{"compound": "TeZr5", "space_group": "C2/m, No. 12", "method": "r²SCAN", "enthalpy of formation [eV per atom]": -0.25}
{"compound": "NZr3", "space_group": "P6_3/mmc, No. 194", "method": "r²SCAN", "enthalpy of formation [eV per atom]": -0.96}
{"compound": "Hf4Bi3Te", "space_group": "P4mm", "method": "r2SCAN+rVV10", "enthalpy of formation [eV per atom]": -0.42}
{"compound": "Y2InSn3", "space_group": "Cmmm", "method": "r2SCAN+rVV10", "enthalpy of formation [eV per atom]": -0.66}
{"compound": "Al8CaCu4", "space_group": "I4/mmm, No. 139", "method": "r²SCAN", "enthalpy of formation [eV per atom]": -0.29}
{"compound": "RhTe31Zr32", "space_group": "Cm, No. 8", "method": "r²SCAN", "enthalpy of formation [eV per atom]": -0.98}
{"compound": "LaO4V", "space_group": "I4_1/a, No. 88", "method": "r²SCAN", "enthalpy of formation [eV per atom]": -3.27}
{"compound": "Ba3O9Ti2Zr", "space_group": "P6_3/mmc, No. 194", "method": "r²SCAN", "enthalpy of formation [eV per atom]": -3.46}
{"compound": "AlN12Ta11", "space_group": "R32, No. 155", "method": "LDA", "enthalpy of formation [eV per atom]": -1.43}
{"compound": "monoclinic Cr3Te4", "method": "r²SCAN", "enthalpy of formation [eV per atom]": -0.46}
{"compound": "TiTa2C2", "space_group": "C2/c", "method": "r²SCAN", "enthalpy of formation [eV per atom]": -0.73}
{"compound": "ClO4Tm3", "space_group": "Cmcm, No. 63", "method": "r2SCAN+rVV10", "enthalpy of formation [eV per atom]": -3.87}
{"compound": "K3BP2", "space_group": "C2/c", "method": "HSE06+D3", "enthalpy of formation [eV per atom]": -0.48}
{"compound": "Pt3Sb", "space_group": "I4/mmm, No. 139", "method": "r²SCAN", "enthalpy of formation [eV per atom]": -0.19}
{"compound": "BiLaOSe2", "space_group": "P4/nmm, No. 129", "method": "rev-vdW-DF2", "enthalpy of formation [eV per atom]": -1.80}
{"compound": "LuCu2Si2", "space_group": "I4/mmm", "method": "r²SCAN", "enthalpy of formation [eV per atom]": -0.57}
{"compound": "CTa2Zr", "space_group": "Cmmm, No. 65", "method": "r2SCAN+rVV10", "enthalpy of formation [eV per atom]": -0.49}
{"compound": "PmSe", "space_group": "Fm-3m", "method": "r²SCAN", "enthalpy of formation [eV per atom]": -2.10}
{"compound": "AlCu4In3Se8", "space_group": "P1, No. 1", "method": "r2SCAN+rVV10", "enthalpy of formation [eV per atom]": -0.58}
{"compound": "CuInMnSe3", "space_group": "C222_1, No. 20", "method": "r2SCAN+rVV10", "enthalpy of formation [eV per atom]": -0.66}
{"compound": "TmCuMo2O8", "space_group": "P2/c", "method": "HSE06", "enthalpy of formation [eV per atom]": -2.15}
{"compound": "AlBiO4", "space_group": "Cmmm, No. 65", "method": "r²SCAN", "enthalpy of formation [eV per atom]": -1.84}
{"compound": "CdO28Ta8Zn7", "space_group": "C2, No. 5", "system": "spin-restricted", "method": "r2SCANh", "enthalpy of formation [eV per atom]": -2.50}
{"compound": "BeSe4Zn3", "space_group": "P-43m, No. 215", "method": "r²SCAN", "enthalpy of formation [eV per atom]": -0.86}
{"compound": "BiCa2CrO6", "space_group": "P2_1/c, No. 14", "method": "r2SCAN+rVV10", "enthalpy of formation [eV per atom]": -2.38}
{"compound": "kesterite Ag2SnTe4Zn", "method": "HSE06+D3", "enthalpy of formation [eV per atom]": -0.23}
{"compound": "BiInO3", "space_group": "Pna21", "method": "r2SCAN+rVV10", "enthalpy of formation [eV per atom]": -1.61}
{"compound": "WSe2", "space_group": "P63/mmc", "method": "HSE06+D3", "enthalpy of formation [eV per atom]": -0.64, "measured": "formation enthalpy = -190.2 kJ/mol (298.15 K, third-law evaluation of vapour pressures at 1173-1423 K, uncertainty 10 kJ/mol, Knudsen effusion)"}
{"compound": "Ta18Al6C12O", "space_group": "P-62m", "system": "no spin", "method": "r²SCAN", "enthalpy of formation [eV per atom]": -0.65}
{"compound": "CoGa5Li", "space_group": "P4/mbm, No. 127", "method": "r²SCAN", "enthalpy of formation [eV per atom]": -0.11}
{"compound": "MgCoNi", "space_group": "Cmcm", "method": "r²SCAN", "enthalpy of formation [eV per atom]": -0.07}
{"compound": "NaCl-type NPa", "method": "r²SCAN", "enthalpy of formation [eV per atom]": -1.79}